{"compound": "Rb3LiPu2S6", "space_group": "C2/m", "method": "r2SCAN+rVV10", "average Bader charge of Rb [e]": 0.80, "average Bader charge of Li [e]": 0.92, "average Bader charge of Pu [e]": 1.98, "average Bader charge of S [e]": -1.21}
{"compound": "MoPd4", "space_group": "I4/m", "method": "r²SCAN", "(ρλ)_max (worst transport axis) [×10⁻¹⁶ Ω m²]": 10.9}
{"compound": "Ag2 Na2 Se4 Th1", "space_group": "C2/m, no. 12", "method": "r2SCAN+rVV10", "distance to the convex hull [meV per atom]": 34, "cohesive energy of the solid [eV/atom]": 4.04, "calculated density [g/cm³]": 6.04, "spin-orbit-corrected formation energy per atom [eV/atom]": -1.180}
{"compound": "Sc2Rh5In", "space_group": "Pbam", "method": "r²SCAN", "In NQCC (absolute value) [MHz]": 81.4, "max. NQR freq. (In) [MHz]": 13.5}
{"compound": "Ca2 Cu1 Pt3 Sb4", "space_group": "P-4m2, no. 115", "method": "r²SCAN", "Cu NQCC (absolute value) [MHz]": 4.96, "max. NQR freq. (Cu) [MHz]": 2.48}
{"compound": "Al2 Ta1 Ti5", "space_group": "Pbam, no. 55", "method": "r²SCAN", "net spin moment [μ_B/atom]": 0.00}
{"compound": "Ni1 Te6 Ti3", "space_group": "R-3, no. 148", "method": "r²SCAN", "formation energy [eV/atom]": -0.70}
{"compound": "B3 Ge1", "space_group": "Imma, no. 74", "method": "r²SCAN", "effective mass of electrons [m_e]": 0.61}